DFT results

r²SCAN gives PtAu2In6 (Immm) a real dielectric function ε1(633 nm) of -4.4 and an imaginary part of the dielectric function at 633 nm of 13.
r²SCAN predicts that rhodium gallium antimonide (RhGaSb) (F-43m) has a mean energy of the filled antimony 5s states measured from the Fermi level of -9.94 eV, a n(Sb 5p) per atom summed over filled states of 3.0 and a mean energy of the filled antimony 5p states measured from the Fermi level of -3.96 eV.